Compound	Symmetry	System	Functional	Defect formation energy of the 0 charge state for E$_{F}$ at the valence band edge [eV]	Defect formation energy of the -1 charge state for E$_{F}$ at the valence band edge [eV]
Cu$_{2}$HgSnS$_{4}$	I$\bar{4}$2m	Li incorporated on the Hg sublattice (Li$_{\mathrm{Hg}}$), in the growth that favours it most	r2SCAN with HSE06 band edges	0.60	0.64